Within B3LYP-D4/C-PCM with no outer waters, [Zr(C4H3O6)(OH)2(H2O)2]⁻ in aqueous solution (distorted pentagonal bipyramidal, singlet, ligand bound by 1 alcohol O, 1 alcohol OH and 1 carboxyl O, protonated at coordinated alcohol O; ligand, in any protonation state: L-tartrate) is found to have a d(Zr–O, ligand alcohol) of 2.058 Å, a Zr-O(carboxy) bond length of 2.269 Å, a length of the Zr–OH bond to the ligand's alcohol group of 2.493 Å, a shortest distance from Zr to a coordinated hydroxide oxygen of 2.013 Å, a length of the longest zirconium–hydroxide bond of 2.029 Å and a shortest Zr–O(water) distance of 2.287 Å.